Computed values

According to PET-MAD-S 1.6 (machine-learned potential), a neutral In interstitial in Mg14InBi [P-6m2] (48-atom cell, from the pure elements) has a defect formation energy of 1.47 eV.

At the PET-OMat-S (machine-learned potential) level, a neutral La vacancy in La3IrIn3Sn2 [P31m] (27-atom cell, from the pure elements) shows a defect formation energy of 2.80 eV.

According to HSE06, a neutral H interstitial in PtNi4 [I4/m] (30-atom cell, Ni-rich) (remark: doubtful: it includes the strain energy of another functional's geometry) has a defect formation energy of -0.26 eV.

At the PBEsol level, a neutral antimony antisite on the magnesium site (site 1 of 3) in Ba<sub>2</sub>Mg<sub>4</sub>Sn<sub>3</sub>Sb [P-4m2, no. 115] (40-atom cell, chemical potentials of the pure elements) (remark: doubtful) shows a defect formation energy of 0.92 eV.

According to AM05, a neutral zirconium antisite on the copper site in ZrNiCuAl [P-3m1, no. 164] (32-atom cell, chemical potentials of the pure elements) (remark: doubtful: it includes the strain energy of another functional's geometry) has a defect formation energy of 2.49 eV.

At the r2SCAN level, a neutral In vacancy (site 2 of 6) in In6PAs4Sb [P3m1] (36-atom cell, from the pure elements) shows a defect formation energy of 4.27 eV.

At the r²SCAN+D3(BJ)-ATM level, a neutral interstitial fluorine atom in InGa<sub>5</sub>AlAs<sub>7</sub> [R3m, no. 160] (42-atom cell, chemical potentials of the pure elements) shows a defect formation energy of -2.83 eV.

At the SevenNet-0 (machine-learned potential) level, a neutral copper vacancy in Y<sub>3</sub>PdCu<sub>2</sub> [P4/mmm, no. 123] (24-atom cell, chemical potentials of the pure elements) shows a defect formation energy of 0.78 eV.

According to MACE-MPA-0 (machine-learned potential), a neutral Nb-on-Ta antisite in TaNb3W2C3 [P3m1] (36-atom cell, from the pure elements) has a defect formation energy of 0.19 eV.

According to HSE06, a neutral antimony antisite on the phosphorus site in ordered In<sub>0.5</sub>Al<sub>0.5</sub>P<sub>0.25</sub>Sb<sub>0.75</sub> [P-4m2, no. 115] (32-atom cell, chemical potentials of the pure elements) (remark: doubtful: it includes the strain energy of another functional's geometry) has a defect formation energy of 0.12 eV.

According to PET-OMAD-S (machine-learned potential), a neutral iridium vacancy in Sc<sub>2</sub>IrPt [Cmmm, no. 65] (32-atom cell, chemical potentials of the pure elements) has a defect formation energy of 1.75 eV.

According to r2SCAN, a neutral Pd vacancy (next to 6 Nb and 6 Pd) in Nb4Pd5 [I4/mmm] (27-atom cell, Nb-rich) has a defect formation energy of 1.51 eV.

According to PBEsol, a neutral H interstitial in RhCo3 [P63/mmc] (24-atom cell, Co-rich) has a defect formation energy of -0.13 eV.

At the OFR2 level, a neutral zirconium antisite on the germanium site in ZrNbGe<sub>2</sub>Sb<sub>2</sub> [P4mm, no. 99] (24-atom cell, chemical potentials of the pure elements) (remark: doubtful: it includes the strain energy of another functional's geometry) shows a defect formation energy of 1.69 eV.

At the PET-MAD-S 1.6 (machine-learned potential) level, a neutral zinc vacancy in Au<sub>10</sub>Zn<sub>2</sub>Bi [P-1, no. 2] (26-atom cell, chemical potentials of the pure elements) shows a defect formation energy of 0.60 eV.

At the r2SCAN level, a neutral nickel vacancy (site 4 of 6) in ordered PtNi<sub>3</sub>Ge<sub>1.5</sub>Si<sub>2.5</sub> [Pm, no. 6] (32-atom cell, chemical potentials of the pure elements) shows a defect formation energy of 1.86 eV.

According to r2SCAN, a neutral silver vacancy (site 2 of 2) in CsRbAg<sub>2</sub>ZrTe<sub>4</sub> [P2, no. 3] (36-atom cell, chemical potentials of the pure elements) has a defect formation energy of 1.29 eV.

According to SevenNet-0 (machine-learned potential), a neutral iodine antisite on the bismuth site in LaBi<sub>2</sub>O<sub>4</sub>I [P4/mmm, no. 123] (32-atom cell, chemical potentials of the pure elements) has a defect formation energy of 2.84 eV.

According to HSE06, a neutral Ar interstitial in ZnIn3AsSe4 [P1] (36-atom cell, from the pure elements) has a defect formation energy of 2.35 eV.

According to SevenNet-0 (machine-learned potential), a neutral selenium vacancy in Pd<sub>3</sub>Se [P1, no. 1] (supercell size: 32 atoms, chemical potential limit: Se-rich) has a defect formation energy of 0.75 eV.

According to vdW-DF-C09, a neutral Zn vacancy (next to 4 S) in Mg2Zn4S5Te [P3] (36-atom cell, from the pure elements) (remark: doubtful: it includes the strain energy of another functional's geometry) has a defect formation energy of 4.02 eV.

At the r²SCAN+rVV10 level, a neutral F interstitial in Bi3SbSe3Te3 [Cm] (30-atom cell, from the pure elements) shows a defect formation energy of -2.11 eV.

At the LDA level, a neutral tellurium vacancy in CsAuTe<sub>2</sub>Se [C2/c, no. 15] (40-atom cell, chemical potentials of the pure elements) (remark: doubtful: it includes the strain energy of another functional's geometry) shows a defect formation energy of 0.59 eV.

According to MACE-MPA-0 (machine-learned potential), a neutral copper vacancy (4-fold site) in La<sub>2</sub>AgCu<sub>3</sub>As<sub>4</sub> [P-4m2, no. 115] (30-atom cell, chemical potentials of the pure elements) has a defect formation energy of -0.11 eV.

According to HSE06, a neutral calcium vacancy in CaMg<sub>2</sub>Pt [Pnma, no. 62] (32-atom cell, chemical potentials of the pure elements) (remark: doubtful: it includes the strain energy of another functional's geometry) has a defect formation energy of 2.09 eV.

At the rev-vdW-DF2 level, a neutral antimony antisite on the sulfur site (site 1 of 2) in Sb<sub>6</sub>S<sub>2</sub>Se<sub>3</sub>Te<sub>4</sub> [P1, no. 1] (30-atom cell, chemical potentials of the pure elements) shows a defect formation energy of 1.35 eV.

At the r2SCAN level, a neutral silver antisite on the copper site (site 2 of 3) in AgCu<sub>3</sub>Zn<sub>4</sub> [P4/mmm, no. 123] (32-atom cell, chemical potentials of the pure elements) shows a defect formation energy of 0.12 eV.

According to r²SCAN+D3(BJ), a neutral La interstitial in Mg2La2Sb2N [I4/mmm] (35-atom cell, from the pure elements) (remark: doubtful: it includes the strain energy of another functional's geometry) has a defect formation energy of 2.98 eV.

According to HSE06, a neutral hafnium vacancy (next to 4 Cu and 9 Hf) in Hf<sub>4</sub>RhCu [P4/mmm, no. 123] (24-atom cell, chemical potentials of the pure elements) (remark: doubtful: it includes the strain energy of another functional's geometry) has a defect formation energy of 3.61 eV.

According to r²SCAN-L, a neutral carbon vacancy (site 1 of 6) in VSiC<sub>2</sub> [P3m1, no. 156] (48-atom cell, chemical potentials of the pure elements) (remark: doubtful: it includes the strain energy of another functional's geometry) has a defect formation energy of 1.29 eV.

At the PET-OMat-S (machine-learned potential) level, a neutral vanadium antisite on the tellurium site (site 5 of 7) in Mo<sub>3</sub>VSeTe<sub>7</sub> [P3m1, no. 156] (36-atom cell, chemical potentials of the pure elements) (remark: doubtful: it includes the strain energy of another functional's geometry) shows a defect formation energy of 2.79 eV.

At the WC level, a neutral palladium vacancy (site 2 of 4) in NbPd<sub>9</sub>Al<sub>2</sub> [P4/mmm, no. 123] (48-atom cell, chemical potentials of the pure elements) (remark: doubtful: it includes the strain energy of another functional's geometry) shows a defect formation energy of 1.92 eV.